Computed values

Crystal; Symmetry; System; Theory; Result; experimental value
ordered In0.5Al0.5N; Pna21; -; DFT-HSE06; calculated band gap 2.82 eV; In0.5Al0.5N (alloy, wurtzite, P63mc): optical gap = 2.56 eV (film, sputtered on sapphire, degenerate n-type 10^20-10^21 cm-3, Burstein-Moss shifted)
ordered In1.5Ga0.5O3; R-3; -; the study of doping limits (r²SCAN, against HSE06's band edges); "p-type Fermi-level pinning energy above the valence-band maximum 1.10 eV; n-type Fermi-level limit below E_C -1.77 eV"; -
Sr3La5Al4Hf4O24; R3; -; DFT-r2SCAN; E_f -3.57 eV/atom; -
As7Te2Zn12; P1; (10-2) surface; DFT-r2SCAN; surface energy σ 0.40 J/m2; -
Hf3N5RbTi; P3m1; -; DFT-r2SCAN; "crystal density 9.19 g cm⁻³; signed distance to the hull of all other phases (positive above) 93 meV atom⁻¹; E_coh 6.46 eV/atom; D(E_F) 0.19 per eV per atom"; -
H5Li4Rh; I4/m; face: (0 0 1); DFT-r2SCAN; relative area of the {001} form in the equilibrium morphology 0.0 %; -
Ag3Cs2Cu3Ge8S24Si6; P2; neutral V_{Ge} defect, Ge-rich conditions; r²SCAN+rVV10; formation enthalpy 2.28 eV; -
N6Ti3W; Ia-3; -; DFT-r2SCAN; compression modulus 249 GPa; -
K5N5OTi3; C2; -; DFT-r2SCAN; E_f -1.17 eV/atom; -
Ba3O4Zn; Pmc21; -; DFT-r2SCAN; calculated band gap 2.30 eV; -
SiTeTh; I4/mmm; -; r²SCAN+rVV10; E_f -1.02 eV/atom; -
LuThSi2; C2/c; -; DFT-r2SCAN; compression modulus 96 GPa; -
Ba6Cu3Ge4Li7MgS24Si2; P1; -; DFT-r2SCAN; E_f -1.35 eV/atom; -
Ge3Sc2Y3; P63/mcm; -; DFT-r2SCAN; E_f -0.92 eV/atom; -
ZnP6ON10; C2/m; -; r²SCAN+rVV10; calculated band gap 4.34 eV; -
CuN5Si3Zn; P21; (101) surface; DFT-r2SCAN; E_vac − E_VBM 5.03 eV; -
Gd12Ga4O23; Pm; -; DFT-r2SCAN; E_f -3.31 eV/atom; -
BaNbCN; Cmce; -; DFT-r2SCAN; "crystal density 5.32 g cm⁻³; signed distance to the hull of all other phases (positive above) 215 meV atom⁻¹; E_coh 5.87 eV/atom"; -
RbKLi2O2; Pcca; (010) surface; r²SCAN+rVV10; "electron affinity (semilocal DFT) -1.63 eV; E_vac − E_VBM (semilocal DFT) 1.60 eV"; -
CuGeO3 (copper metagermanate); C2/m; (100) surface; r²SCAN+U+rVV10; surface energy σ 0.24 J/m2; -
Sr2In2S3; I213; -; r²SCAN+rVV10; compression modulus 39 GPa; -
InRe3N6; P6322; -; DFT-HSE06; calculated band gap 1.12 eV; -
AsNiSc; P63/mmc; -; DFT-r2SCAN; E_f -1.06 eV/atom; -
Au2MnO6Te; C2; -; r²SCAN+U; calculated band gap 0.30 eV; -